Simulation summary

When Ta2B on InAlP2(001) is calculated with r2SCAN meta-GGA, the interfacial energy γ is 1.07 J/m².
We ran r2SCAN meta-GGA on the AuZn–β-Ga2O3(001) interface and found that its interfacial energy γ is 0.80 J/m².
We ran r2SCAN meta-GGA on the Bi–β-Ga2O3(001) interface and found that its interfacial energy γ is 1.39 J/m².
We ran r2SCAN meta-GGA on the LaPb3–O-terminated diamond(001) interface and found that its interfacial energy γ is -4.15 J/m².
We ran r2SCAN meta-GGA on the TiCu–3C-SiC(110) interface and found that its interfacial energy γ is 0.79 J/m².
When the VSn2–BeTe(001) interface is calculated with r2SCAN meta-GGA, the interfacial energy γ is 0.74 J/m².
When TiNi2Ga on β-Ga2O3(-201) is calculated with r2SCAN meta-GGA, the interfacial energy γ is -0.22 J/m².
We ran r2SCAN meta-GGA on the AuSn–GaN(000-1) interface and found that its interfacial energy γ is 1.31 J/m².
When the Rh2P–AlGaN2(0001) interface is calculated with r2SCAN meta-GGA, the interfacial energy γ is 2.00 J/m².
We ran r2SCAN meta-GGA on RhBi on AlN(000-1) and found that its interfacial energy γ is 2.28 J/m².
We ran r2SCAN meta-GGA on the PdCoO2–AlGaN2(0001) interface and found that its interfacial energy γ is -2.57 J/m².
We ran r2SCAN meta-GGA on Zr5Si3 on Si(001), with segregated Be and found that its interfacial energy γ is 0.87 J/m².
We ran r2SCAN meta-GGA on Ca2In on 4H-SiC(000-1) and found that its interfacial energy γ is 1.35 J/m².
When the MgPd–β-Ga2O3(-201) interface is calculated with r2SCAN meta-GGA, the interfacial energy γ is -0.40 J/m².
We ran r2SCAN meta-GGA on the Ni3B–AlGaN2(000-1) interface and found that its interfacial energy γ is 2.28 J/m².
We ran r2SCAN meta-GGA on the ScNiGa2–c-BN(110) interface and found that its interfacial energy γ is 3.10 J/m².
When the PdIn–AlGaN2(000-1) interface is calculated with r2SCAN meta-GGA, the interfacial energy γ is 1.93 J/m².
We ran r2SCAN meta-GGA on CuS2 on GaN(000-1) and found that its interfacial energy γ is 0.46 J/m².
When the RhGa–AlN(000-1) interface is calculated with r2SCAN meta-GGA, the interfacial energy γ is 2.26 J/m².
We ran r2SCAN meta-GGA on the TiC–O-terminated diamond(111) interface and found that its interfacial energy γ is -2.97 J/m².
We ran r2SCAN meta-GGA on the PtPb4–Si(111) interface and found that its interfacial energy γ is 0.47 J/m².
When the BeCu–6H-SiC(000-1) interface is calculated with r2SCAN meta-GGA, the interfacial energy γ is 1.92 J/m².
When the ScPt3–GaAs(001) interface is calculated with r2SCAN meta-GGA, the interfacial energy γ is 0.39 J/m².
We ran r2SCAN meta-GGA on VCoSi on AlP(001) and found that its interfacial energy γ is 1.63 J/m².